Relaxed structures from a DFT study of atomic I adsorbed on Si-terminated tetragonal WSi2(112) precovered with 8.0 Cl per nm²

They can include metastable forms and reference structures, such as a clean host or a free molecule. Learned potentials proposed many of the starting structures, and made any amorphous part.

A slab (Cl10ISi60W24), relaxed in rev-vdW-DF2 with the first 48 atoms held:
95
Lattice="12.8777 0 0 -3.2607 9.6582 0 0 0 25" pbc="T T F"
Si 3.079 3.092 6
Si 9.518 3.092 6
Si -0.154 6.311 6
Si 6.285 6.311 6
Si 3.051 9.531 6
Si 9.49 9.531 6
Si 5.51 2.3 6.67
Si 11.949 2.3 6.67
Si 2.276 5.519 6.67
Si 8.715 5.519 6.67
Si -0.957 8.739 6.67
Si 5.482 8.739 6.67
W 1.479 1.485 7.322
W 7.918 1.485 7.322
W 4.685 4.705 7.322
W 11.124 4.705 7.322
W 1.451 7.924 7.322
W 7.89 7.924 7.322
Si 3.887 0.671 7.973
Si 10.326 0.671 7.973
Si 0.654 3.89 7.973
Si 7.093 3.89 7.973
Si 3.86 7.109 7.973
Si 10.299 7.109 7.973
Si 3.085 3.098 8.643
Si 9.524 3.098 8.643
Si -0.148 6.317 8.643
Si 6.29 6.317 8.643
Si 3.057 9.537 8.643
Si 9.496 9.537 8.643
W 5.493 2.283 9.294
W 11.932 2.283 9.294
W 2.26 5.503 9.294
W 8.699 5.503 9.294
W -0.973 8.722 9.294
W 5.465 8.722 9.294
Si 1.462 1.468 9.946
Si 7.901 1.468 9.946
Si 4.668 4.688 9.946
Si 11.107 4.688 9.946
Si 1.435 7.907 9.946
Si 7.874 7.907 9.946
Si 3.893 0.676 10.616
Si 10.332 0.676 10.616
Si 0.66 3.896 10.616
Si 7.099 3.896 10.616
Si 3.866 7.115 10.616
Si 10.304 7.115 10.616
W 3.062 3.093 11.23
W 9.503 3.084 11.211
W 3.053 9.535 11.237
W -0.167 6.315 11.263
W 6.288 6.3 11.253
W 9.489 9.511 11.26
Si 2.293 5.514 11.886
Si 8.758 5.456 11.881
Si -0.961 8.74 11.894
Si 5.495 8.714 11.909
Si 5.471 2.308 11.996
Si 11.919 2.332 12.01
Si 7.906 1.494 12.692
Si 4.689 4.695 12.744
Si 7.839 8.007 12.679
Si 1.446 1.507 12.773
Si 11.088 4.671 12.839
Si 1.426 7.916 12.783
W 3.881 7.151 13.146
W 3.902 0.696 13.185
W 10.334 0.726 13.196
W 0.713 3.949 13.179
W 7.121 3.899 13.188
W 10.34 7.154 13.232
Si 3.074 3.129 13.816
Si 9.48 3.151 13.827
Si -0.193 6.319 13.818
Si 3.009 9.522 13.802
Si 9.459 9.578 13.838
Si 8.074 6.063 14.118
Si 2.168 5.814 14.501
Si 5.749 6.076 14.477
Si -1.073 9.049 14.506
Si 5.329 9.034 14.514
Si 4.637 1.448 15.446
Si 11.052 1.55 15.45
Cl 6.477 2.798 15.386
Cl -0.134 3.121 15.442
I 9.679 6.386 16.037
Cl 5.559 5.653 16.512
Cl 1.98 5.844 16.577
Cl -1.006 8.872 16.584
Cl 5.333 8.957 16.587
Cl 3.422 2.628 16.717
Cl 9.767 2.648 16.74
Cl 5.445 0.14 16.865
Cl 11.942 0.322 16.9

A slab (Cl10ISi60W24), relaxed in rev-vdW-DF2 with the first 48 atoms held:
95
Lattice="12.8777 0 0 -3.2607 9.6582 0 0 0 25" pbc="T T F"
Si 3.079 3.092 6
Si 9.518 3.092 6
Si -0.154 6.311 6
Si 6.285 6.311 6
Si 3.051 9.531 6
Si 9.49 9.531 6
Si 5.51 2.3 6.67
Si 11.949 2.3 6.67
Si 2.276 5.519 6.67
Si 8.715 5.519 6.67
Si -0.957 8.739 6.67
Si 5.482 8.739 6.67
W 1.479 1.485 7.322
W 7.918 1.485 7.322
W 4.685 4.705 7.322
W 11.124 4.705 7.322
W 1.451 7.924 7.322
W 7.89 7.924 7.322
Si 3.887 0.671 7.973
Si 10.326 0.671 7.973
Si 0.654 3.89 7.973
Si 7.093 3.89 7.973
Si 3.86 7.109 7.973
Si 10.299 7.109 7.973
Si 3.085 3.098 8.643
Si 9.524 3.098 8.643
Si -0.148 6.317 8.643
Si 6.29 6.317 8.643
Si 3.057 9.537 8.643
Si 9.496 9.537 8.643
W 5.493 2.283 9.294
W 11.932 2.283 9.294
W 2.26 5.503 9.294
W 8.699 5.503 9.294
W -0.973 8.722 9.294
W 5.465 8.722 9.294
Si 1.462 1.468 9.946
Si 7.901 1.468 9.946
Si 4.668 4.688 9.946
Si 11.107 4.688 9.946
Si 1.435 7.907 9.946
Si 7.874 7.907 9.946
Si 3.893 0.676 10.616
Si 10.332 0.676 10.616
Si 0.66 3.896 10.616
Si 7.099 3.896 10.616
Si 3.866 7.115 10.616
Si 10.304 7.115 10.616
W 3.07 3.085 11.22
W 9.506 3.092 11.24
W 9.491 9.534 11.239
W -0.151 6.313 11.255
W 6.27 6.319 11.278
W 3.054 9.517 11.263
Si 2.298 5.502 11.875
Si 8.715 5.526 11.877
Si -0.957 8.764 11.874
Si 5.476 2.299 12.008
Si 11.947 2.3 12.003
Si 5.501 8.719 11.961
Si 7.891 1.51 12.669
Si 11.121 4.678 12.746
Si 1.422 7.898 12.734
Si 1.457 1.497 12.762
Si 4.656 4.657 12.76
Si 7.877 7.938 12.85
W 10.323 7.146 13.116
W 3.901 0.684 13.204
W 10.365 0.73 13.208
W 0.701 3.943 13.175
W 7.153 3.899 13.167
W 3.824 7.131 13.19
Si 3.072 3.144 13.81
Si 9.53 3.12 13.827
Si 6.495 6.181 13.837
Si -0.26 6.314 13.827
Si 9.511 9.516 13.822
Si 2.965 9.489 13.851
Si 8.92 5.506 14.492
Si 2.06 5.79 14.462
Si -0.951 8.811 14.509
Si 5.21 9.487 14.575
Cl 6.324 3.021 15.436
Cl -0.048 3.065 15.431
Cl 5.073 6.492 15.412
Si 4.572 1.506 15.457
Si 11.168 1.502 15.451
Cl 1.995 5.857 16.547
Cl -1.029 8.502 16.566
Cl 5.239 9.359 16.648
Cl 3.273 2.624 16.705
Cl 12.041 0.195 16.84
Cl 9.974 2.644 16.775
Cl 5.343 0.226 16.913
I 8.615 5.883 16.931

A slab (Cl10Si60W24), relaxed in rev-vdW-DF2 with the first 48 atoms held:
94
Lattice="12.8777 0 0 -3.2607 9.6582 0 0 0 25" pbc="T T F"
Si 3.079 3.092 6
Si 9.518 3.092 6
Si -0.154 6.311 6
Si 6.285 6.311 6
Si 3.051 9.531 6
Si 9.49 9.531 6
Si 5.51 2.3 6.67
Si 11.949 2.3 6.67
Si 2.276 5.519 6.67
Si 8.715 5.519 6.67
Si -0.957 8.739 6.67
Si 5.482 8.739 6.67
W 1.479 1.485 7.322
W 7.918 1.485 7.322
W 4.685 4.705 7.322
W 11.124 4.705 7.322
W 1.451 7.924 7.322
W 7.89 7.924 7.322
Si 3.887 0.671 7.973
Si 10.326 0.671 7.973
Si 0.654 3.89 7.973
Si 7.093 3.89 7.973
Si 3.86 7.109 7.973
Si 10.299 7.109 7.973
Si 3.085 3.098 8.643
Si 9.524 3.098 8.643
Si -0.148 6.317 8.643
Si 6.29 6.317 8.643
Si 3.057 9.537 8.643
Si 9.496 9.537 8.643
W 5.493 2.283 9.294
W 11.932 2.283 9.294
W 2.26 5.503 9.294
W 8.699 5.503 9.294
W -0.973 8.722 9.294
W 5.465 8.722 9.294
Si 1.462 1.468 9.946
Si 7.901 1.468 9.946
Si 4.668 4.688 9.946
Si 11.107 4.688 9.946
Si 1.435 7.907 9.946
Si 7.874 7.907 9.946
Si 3.893 0.676 10.616
Si 10.332 0.676 10.616
Si 0.66 3.896 10.616
Si 7.099 3.896 10.616
Si 3.866 7.115 10.616
Si 10.304 7.115 10.616
W 3.065 3.09 11.23
W 9.503 3.088 11.214
W 3.051 9.533 11.236
W 9.485 9.521 11.242
W -0.15 6.312 11.257
W 6.277 6.304 11.259
Si 2.295 5.512 11.881
Si 8.723 5.477 11.871
Si -0.954 8.749 11.88
Si 5.495 8.722 11.902
Si 5.477 2.304 12.002
Si 11.928 2.316 12.007
Si 7.903 1.492 12.716
Si 7.842 7.965 12.71
Si 1.445 1.491 12.782
Si 4.697 4.695 12.781
Si 11.095 4.673 12.83
Si 1.428 7.901 12.785
W 3.894 7.148 13.144
W 10.318 7.152 13.144
W 3.894 0.681 13.193
W 10.34 0.712 13.194
W 0.716 3.949 13.181
W 7.137 3.917 13.204
Si 3.083 3.114 13.815
Si 9.494 3.133 13.82
Si -0.221 6.306 13.83
Si 3.017 9.514 13.8
Si 9.468 9.541 13.825
Si 8.396 5.966 14.239
Si 5.953 6.138 14.356
Si 2.239 5.731 14.494
Si -1.039 8.895 14.509
Si 5.367 8.988 14.514
Si 11.07 1.543 15.444
Cl 6.432 2.802 15.411
Cl -0.099 3.085 15.436
Si 4.615 1.416 15.46
Cl 5.767 5.773 16.425
Cl 2.067 5.791 16.566
Cl -1.118 8.583 16.565
Cl 5.293 9.019 16.585
Cl 3.373 2.567 16.725
Cl 9.815 2.707 16.713
Cl 5.376 0.076 16.866
Cl 11.922 0.278 16.879
